Computed values

Task: estimate the DFT (LDA) result for trigonal Ni$_2$LaMgSi$_2$ (#164).
Answer: near-Fermi-level density of states (DOS, window half-width ≈ 0.4 eV) 0.591 states/eV per atom

Task: estimate the SOGGA result for an Ag-for-Zn substitution in tetragonal ZnCo$_3$Sc$_4$ (#123) (1 in 4).
Answer: near-Fermi-level density of states (DOS, window half-width ≈ 0.4 eV) 0.624 states/eV per atom, spin polarization near the Fermi level 4.96 % and maximum atom-resolved spin moment 0.536 Bohr magnetons

Task: estimate the DFT (PBEsol) result for an Y-for-La substitution (14-fold site) in trigonal RhLa$_6$Te$_2$ (#157) (1 in 18).
Answer: near-Fermi-level density of states (DOS, window half-width ≈ 0.4 eV) 0.991 states/eV per atom

Task: estimate the DFT (PBEsol) result for hexagonal close-packed Rh.
Answer: near-Fermi-level density of states (DOS, window half-width ≈ 0.4 eV) 1.654 states/eV per atom

Q: What does HISS give for Cr substituting for Ti in rock-salt TiC (Fm-3m) (12.5% Cr)?
A: The near-Fermi-level density of states (DOS, window half-width ≈ 0.4 eV) is 0.186 states/eV per atom, the spin polarization near the Fermi level is 50.51 %, the total spin moment per cell is 2.503 Bohr magnetons and the maximum atom-resolved spin moment is 2.476 Bohr magnetons.

Task: estimate the BEEF-vdW result for orthorhombic Ni$_6$Nb$_5$Ti (#71).
Answer: near-Fermi-level density of states (DOS, window half-width ≈ 0.4 eV) 1.021 states/eV per atom

Task: estimate the DFT (PBEsol) result for cubic La$_4$PoTe$_3$ (#221).
Answer: near-Fermi-level density of states (DOS, window half-width ≈ 0.4 eV) 0.677 states/eV per atom, maximum phonon frequency at Γ (simulation cell) 150.4 cm^-1, mixing energy relative to LaPo and LaTe in the Fm-3m structure 6.102 meV/atom, G$_H$ 22.06 GPa, Young's modulus E in the Hill approximation 59.05 GPa and VRH Poisson's ratio 0.338

Task: estimate the DFT (r2SCAN) result for triclinic PdNb$_2$S$_4$ (#2).
Answer: near-Fermi-level density of states (DOS, window half-width ≈ 0.4 eV) 0.491 states/eV per atom

Q: What does SG4 give for a neutral Ni monovacancy (site 1 of 2) in hexagonal Ni$_2$Nb (#194) (36-atom cell)?
A: The near-Fermi-level density of states (DOS, window half-width ≈ 0.4 eV) is 1.325 states/eV per atom.

Q: What does DFT (PBEsol) give for Pb substituting for Ti (site 1 of 4) in HfZr2Ti4N7 (R3m) (8.33% Pb) (remark: doubtful: this method may have relaxed the cell to another structure than the given one)?
A: The near-Fermi-level density of states (DOS, window half-width ≈ 0.4 eV) is 0.405 states/eV per atom.

Q: What does mBEEF give for Hf substituting for Ta (site 3 of 3) in Ta3WO6 (R3) (1 in 12) (remark: doubtful: the cells may differ in a second way, such as a distortion that only some of them made, so their differences needn't come from the stated change)?
A: The near-Fermi-level density of states (DOS, window half-width ≈ 0.4 eV) is 0.336 states/eV per atom.

Task: estimate the hybrid DFT (HSE06) result for cubic Sn$_7$C (#215).
Answer: near-Fermi-level density of states (DOS, window half-width ≈ 0.4 eV) 0.245 states/eV per atom

Q: What does DFT (PBEsol) give for a neutral Fe monovacancy (next to 7 Al and 5 Fe) in monoclinic Al$_4$Fe$_3$ (#12) (42-atom cell)?
A: The near-Fermi-level density of states (DOS, window half-width ≈ 0.4 eV) is 0.626 states/eV per atom, the spin polarization near the Fermi level is -24.01 %, the total spin moment per cell is 25.53 Bohr magnetons and the maximum atom-resolved spin moment is 1.926 Bohr magnetons.

Task: estimate the DFT (LDA) result for rock-salt InP (Fm-3m).
Answer: near-Fermi-level density of states (DOS, window half-width ≈ 0.4 eV) 0.477 states/eV per atom

Q: What does r2SCAN+D3(BJ) give for monoclinic Al$_5$Cu$_3$Ir$_2$ (#12)?
A: The near-Fermi-level density of states (DOS, window half-width ≈ 0.4 eV) is 0.283 states/eV per atom.

Q: What does r2SCAN-L give for In substituting for Nb in NbIr (P4/mmm) (1 in 16)?
A: The near-Fermi-level density of states (DOS, window half-width ≈ 0.4 eV) is 0.790 states/eV per atom.

Task: estimate the DFT (LDA) result for a neutral Au-on-Rh antisite in monoclinic Bi$_4$Au$_2$Rh (#12) (28-atom cell).
Answer: near-Fermi-level density of states (DOS, window half-width ≈ 0.4 eV) 0.471 states/eV per atom

Q: What does hybrid DFT (HSE06) give for a neutral Ti monovacancy (site 1 of 2) in orthorhombic Ti$_3$NTe (#63) (30-atom cell)?
A: The near-Fermi-level density of states (DOS, window half-width ≈ 0.4 eV) is 0.512 states/eV per atom.

Q: What does DFT (r2SCAN) give for a Mn-for-Mg substitution (next to 3 In, 3 Ir, 4 Mg and 1 Ni) in hexagonal In$_2$NiIrMg$_4$ (#187) (1 in 16)?
A: The near-Fermi-level density of states (DOS, window half-width ≈ 0.4 eV) is 0.454 states/eV per atom, the spin polarization near the Fermi level is -1.07 %, the total spin moment per cell is 3.993 Bohr magnetons and the maximum atom-resolved spin moment is 4.130 Bohr magnetons.

Q: What does OFR2 give for monoclinic HfScLu$_3$N$_4$ (#8)?
A: The near-Fermi-level density of states (DOS, window half-width ≈ 0.4 eV) is 0.335 states/eV per atom.

Q: What does r2SCAN+rVV10 give for a vanadium-for-Co substitution in D019 Co$_3$Mo (1 in 18)?
A: The near-Fermi-level density of states (DOS, window half-width ≈ 0.4 eV) is 0.728 states/eV per atom, the spin polarization near the Fermi level is 0.34 %, the total spin moment per cell is 11.51 Bohr magnetons and the maximum atom-resolved spin moment is 1.065 Bohr magnetons.

Q: What does DFT (r2SCAN) give for a Ti-for-Sc substitution (5-fold site) in hexagonal Sc$_5$Te$_3$ (#193) (1 in 20)?
A: The near-Fermi-level density of states (DOS, window half-width ≈ 0.4 eV) is 0.829 states/eV per atom.

Task: estimate the hybrid DFT (HSE06) result for Hf3Zr3GeSi2 (P-62m).
Answer: near-Fermi-level density of states (DOS, window half-width ≈ 0.4 eV) 0.409 states/eV per atom

Task: estimate the MS-PBEl result for a Zn-for-Al substitution (next to 12 Al) in cubic Al$_7$Ni (#225) (1 in 28).
Answer: near-Fermi-level density of states (DOS, window half-width ≈ 0.4 eV) 0.423 states/eV per atom

Task: estimate the DFT (r2SCAN) result for a neutral Mg vacancy in MgY3Ir2RhZn2 (Amm2) (36-atom cell).
Answer: near-Fermi-level density of states (DOS, window half-width ≈ 0.4 eV) 0.430 states/eV per atom

Task: estimate the TM result for neutral He at an interstitial site in cubic SnInAu (#216) (24-atom cell) (remark: doubtful).
Answer: near-Fermi-level density of states (DOS, window half-width ≈ 0.4 eV) 0.314 states/eV per atom

Q: What does DFT (LDA) give for a neutral Be monovacancy (10-fold site) in rhombohedral Zr$_2$Be$_{17}$ (#166) (38-atom cell)?
A: The near-Fermi-level density of states (DOS, window half-width ≈ 0.4 eV) is 0.191 states/eV per atom.

Q: What does DFT (r2SCAN) give for tetragonal Pt$_2$MnTa (#123) (remark: doubtful: the average over energy may be far from the value at the Fermi level itself, and can even change the other way)?
A: The near-Fermi-level density of states (DOS, window half-width ≈ 0.4 eV) is 0.390 states/eV per atom and the spin polarization near the Fermi level is -38.38 %.

Q: What does DFT (r2SCAN) give for a neutral La vacancy (site 1 of 7) in La7RuPt4 (Cm) (36-atom cell)?
A: The near-Fermi-level density of states (DOS, window half-width ≈ 0.4 eV) is 0.740 states/eV per atom.

Task: estimate the TASK result for tetragonal Sn$_4$Au$_3$Ba$_2$As (#115).
Answer: near-Fermi-level density of states (DOS, window half-width ≈ 0.4 eV) 0.345 states/eV per atom

Task: estimate the DFT (r2SCAN) result for a Ge-for-C substitution in AlZr$_3$C$_2$ MAX phase (25% Ge).
Answer: near-Fermi-level density of states (DOS, window half-width ≈ 0.4 eV) 0.400 states/eV per atom

Task: estimate the DFT (r2SCAN) result for triclinic ordered Ge$_{1.5}$Si$_{2.5}$C$_3$ (#1).
Answer: near-Fermi-level density of states (DOS, window half-width ≈ 0.4 eV) 0.102 states/eV per atom